{"formula": "CH3CH2CH3 adsorbate on Mo(110)", "xc": "detailed balance with unit sticking on optB88-vdW//rev-vdW-DF2", "remark": "the same calculation in rev-vdW-DF2 missed its lab check on binding energies", "log10 of the desorption rate constant in s⁻¹ (200 °C)": 10.8, "log10 of the desorption rate constant in s⁻¹ (300 °C)": 11.5, "log10 of the desorption rate constant in s⁻¹ (400 °C)": 11.9}
{"formula": "AlF adsorbate on Ru(0001)", "xc": "detailed balance with unit sticking on rev-vdW-DF2", "remark": "this method missed its lab check on binding energies", "log10 of the desorption rate constant in s⁻¹ (200 °C)": -14.6, "log10 of the desorption rate constant in s⁻¹ (300 °C)": -9.4, "log10 of the desorption rate constant in s⁻¹ (400 °C)": -5.8}
{"formula": "CH2CNH adsorbate on Rh(111)", "xc": "detailed balance with unit sticking on optB88-vdW//rev-vdW-DF2", "remark": "the same calculation in rev-vdW-DF2 missed its lab check on binding energies", "log10 of the desorption rate constant in s⁻¹ (200 °C)": -5.0, "log10 of the desorption rate constant in s⁻¹ (300 °C)": -0.9, "log10 of the desorption rate constant in s⁻¹ (400 °C)": 1.9}
{"formula": "Si-terminated MoSi2(10-11) slab (hexagonal bulk structure) with MoOCl3 adsorbed", "xc": "detailed balance with unit sticking on RPBE//rev-vdW-DF2", "remark": "the same calculation in rev-vdW-DF2 missed its lab check on binding energies; some starts fell apart, so it may be short-lived", "log10 of the desorption rate constant in s⁻¹ (200 °C)": 6.0, "log10 of the desorption rate constant in s⁻¹ (300 °C)": 8.3, "log10 of the desorption rate constant in s⁻¹ (400 °C)": 9.9}
{"formula": "N2(ads) on the mixed Si–Ti termination of C54-TiSi2(131) (unit cell edges a < b < c)", "xc": "detailed balance with unit sticking on optB88-vdW//rev-vdW-DF2", "remark": "the same calculation in rev-vdW-DF2 missed its lab check on binding energies", "log10 of the desorption rate constant in s⁻¹ (200 °C)": 8.0, "log10 of the desorption rate constant in s⁻¹ (300 °C)": 9.4, "log10 of the desorption rate constant in s⁻¹ (400 °C)": 10.4}
{"formula": "Al(iPr-amd)(CH3)2 adsorbed on Cu(111)", "case": "iPr-amd: N,N'-diisopropylacetamidinate", "xc": "detailed balance with unit sticking on r2SCAN+rVV10//rev-vdW-DF2", "remark": "the same calculation in rev-vdW-DF2 missed its lab check on binding energies", "log10 of the desorption rate constant in s⁻¹ (200 °C)": 5.9, "log10 of the desorption rate constant in s⁻¹ (300 °C)": 8.1, "log10 of the desorption rate constant in s⁻¹ (400 °C)": 9.5}
{"formula": "CH2CHCHCH2 adsorbed on Ir(211)", "xc": "detailed balance with unit sticking on r2SCAN+rVV10//rev-vdW-DF2", "remark": "the same calculation in rev-vdW-DF2 missed its lab check on binding energies", "log10 of the desorption rate constant in s⁻¹ (200 °C)": -21.8, "log10 of the desorption rate constant in s⁻¹ (300 °C)": -14.9, "log10 of the desorption rate constant in s⁻¹ (400 °C)": -10.0}